DFT results

CSe2 (space group No. 136) (under an applied pressure of 1.5 GPa) was studied in MS2, where its electron effective mass m* equals 0.75 m_0.
C5N4 (space group No. 161) (under an applied pressure of 2 GPa) was studied in GLLB-SC, where its electron effective mass m* equals 2.11 m_0.